Calculated properties

According to the bands' velocities (r²SCAN, with PBEsol's spin-orbit correction), Hf2ZrSb (P42/mmc) (spin-orbit: if heavy) has a Drude plasma energy at the r2SCAN level, with any correction for the spin-orbit interaction of 4.16 eV. At the HSE06 level, Sr6HfO8 (No. 225) shows a calculated minimum vertical gap between the valence and conduction bands of 5.12 eV. According to r²SCAN+U, Y5Mo2O12 (No. 5) has a mass per unit volume of 5.48 g cm⁻³ and an energy relative to the most stable decomposition products of -6 meV atom⁻¹. At the r2SCAN level, GdBiO3 (R-3) shows a Λ50 at 300 K (phonon BTE, r2SCAN) of 24.8 nm and a four-phonon scattering rate of heat-carrying phonons normalized to their total rate at 300 K (Boltzmann equation, r2SCAN functional) of 9.9 %. At the r2SCAN level, BeZnSn2As4 (No. 82) shows a formation energy per atom of -0.3 eV/atom. According to r2SCAN, LaRuGe (No. 129) has a phonon contribution to the resistivity at T = 300 K along the best-conducting axis of 54.53 uOhm cm. According to r²SCAN+DMFT at 600 K, CoAs2O6 (No. 162) (double counting: following, kelvin: 600) has a minimum of the magnetic-ion character at the VBM and at the CBM (DMFT, 0 if gapless or if the gap is set by a wide band) of 3 %. According to r²SCAN+U, with HSE06's ε∞, Li4Ni3Mn(PO4)4 (Pm) has a highest optical phonon frequency for q → 0 including the nonanalytic term of 1176 1/cm and a static birefringence of 0.133.